We ran r²SCAN+rVV10 with HSE06 band edges on a film of CaF₂(110) on YTaO₄(001), fit 2 and found that its ΔEv (CaF₂ relative to YTaO₄) is -2.71 eV and its ΔEc (CaF₂ relative to YTaO₄) is 1.15 eV.

We ran r²SCAN+rVV10 on F-43m ZnSe(100) on Fd-3m ZnGa2O4(100), fit 2 and found that its minimum distance across the interface d_min is 1.96 Å.

When TiO₂(101) [I4₁/amd] grown on InP(110) is calculated with r²SCAN+rVV10, the work of separation is 0.181 J m⁻², the minimum distance across the interface d_min is 1.63 Å and the interface dipole is 0.907 eV.

We ran HSE06 + SOC on the interface of Ge₀.₃₁₂₅Si₀.₆₈₇₅ with Ge₀.₇₈₁₂₅Si₀.₂₁₈₇₅, strained to Si (001) and found that its ΔEc (Ge0.78125Si0.21875 relative to Ge0.3125Si0.6875) is 0.185 eV, its ΔEv (Ge0.3125Si0.6875 relative to Ge0.78125Si0.21875) is -0.491 eV, its calculated bandgap of Ge0.3125Si0.6875 is 0.896 eV and its calculated bandgap of Ge0.78125Si0.21875 is 0.590 eV.

When BaSe(100) grown on Y₆WO₁₂(011̄2), fit 2 is calculated with r²SCAN+rVV10, the work of separation is 0.869 J m⁻², the minimum distance across the interface d_min is 2.55 Å and the interface dipole is 1.42 eV.

We ran r²SCAN+rVV10 on Fe(110) grown on YScO₃(001) (remark: this method failed a lab check: work of separation) and found that its work of separation is 1.95 J m⁻².

We ran r²SCAN+rVV10 on Pm-3m KMgF3(100) on Fd-3m MgAl2O4(100) and found that its minimum distance across the interface d_min is 1.84 Å.

We ran r²SCAN+rVV10 on SrAl₄O₇(100) grown on CaAl₄O₇(100) and found that its work of separation is 2.86 J m⁻², its minimum distance across the interface d_min is 1.74 Å and its interface dipole is -0.700 eV.

We ran r²SCAN+rVV10 on I4/mmm In(101) on P-3m1 Ag2BaS2(0001) (remark: this method failed a lab check: work of separation) and found that its work of separation is 0.943 J m⁻².

When Pt₂Ge₃(100) deposited on t-HfO₂(101) is calculated with r²SCAN+rVV10 with HSE06 band edges (remark: this method failed a lab check: a barrier's change between two metals on one substrate), the barrier height ΦBn is 2.71 eV and the barrier height ΦBp is 3.60 eV.

We ran r²SCAN+rVV10 on Pm-3m LaSn3(110) on Fm-3m KBr(100), fit 2 and found that its minimum distance across the interface d_min is 3.19 Å and its interface dipole is 1.04 eV.

When a (1 1 1) slab of titanium tantalum oxide Ti₃TaO (Pm3̄m, cubic) is calculated with r2SCAN, the surface formation energy is 2.44 J m⁻².

We ran r²SCAN+rVV10 on P6/mmm HfB2(11-20) on 4H SiC(11-20) (remark: this method failed a lab check: work of separation) and found that its work of separation is 3.48 J m⁻².

We ran r²SCAN with HSE06 band edges on Y3Si5 on InGaAs2(110) (remark: this method failed a lab check: a barrier's change between two contacts on one III–V crystal; this method failed a lab check: a barrier's change between two nitrides or other such compounds on Si or Ge) and found that its barrier height ΦBn is 0.0647 eV and its barrier height ΦBp is 0.454 eV.

We ran r²SCAN+rVV10 with HSE06 band edges on Co₂MnGe(110) deposited on SrTiO₃(100), fit 3 (remark: this method failed a lab check: a barrier's change between two metals on one substrate) and found that its barrier height ΦBn is 0.300 eV and its barrier height ΦBp is 3.04 eV.

We ran r²SCAN+rVV10 with HSE06 band edges on WN(0001) deposited on Na₂Te(111), fit 2 (remark: this method failed a lab check: a barrier's change between two metals on one substrate) and found that its barrier height ΦBn is 0.0386 eV and its barrier height ΦBp is 2.68 eV.